Calculated properties

1. ordered Hf0.5Zr0.5O2 (space group Pc, monoclinic), La-for-Zr substitution next to a W-for-Hf substitution, polar orthorhombic phase, Hf and Zr in alternate (001) planes, charge -2, spin 3/2, about C1 symmetry, nucleus: O with 1 Hf at 2.05 Å, 1 W at 2.11 Å, 1 Zr at 2.18 Å and 1 La at 2.83 Å, 2.11 Å from the atom with the most spin: HSE06 oxygen-17 hyperfine interaction tensor eigenvalue closest to zero -1.25 MHz, ¹⁷O principal hyperfine coupling constant (middle by magnitude) 3.00 MHz, ¹⁷O principal hyperfine coupling constant (largest in magnitude) -4.73 MHz, core-polarization contribution to the ¹⁷O isotropic hyperfine coupling constant 1.74 MHz
2. CH3OH* → CH3O* + H* step on the (10-15) facet of Ru precovered with 0.6 p-cymene per nm², 1.69 nm² cell, cymene: p-cymene: harmonic transition-state theory on r²SCAN+rVV10//rev-vdW-DF2 (remark: the same calculation in rev-vdW-DF2 missed its lab check on clean surfaces' barriers; the search may have missed a lower arrangement of the layer; any barrier to entering the layer is left out) log10 of the reactive uptake coefficient at 300 °C, excluding site blocking by the layer 0.0
3. ZrSi2 (space group Cmcm, orthorhombic), Co-for-Si substitution, most favorable crystallographically distinct site: RPBE on r²SCAN geometries (remark: not checked against measurements) dissolution energy of Co with elemental bulk Co and Si as reference states 0.58 eV
4. O vacancy in amorphous In2O3 (in cells of 150 atoms): HISS (remark: a learned potential made the glass; not checked against measurements) site-to-site standard deviation of the minimum single-hop vacancy migration barrier, q = +2 0.40 eV